- one Li atom on free-standing pristine monolayer MoS$_{2}$ in the 1H phase, under 6% biaxial tension, adatom at its binding site: r2SCAN+rVV10 (remark: the spin state depends on the k-mesh) atomic moment of lithium by Hirshfeld analysis 0.00 μ_B, total magnetic moment 1 μ_B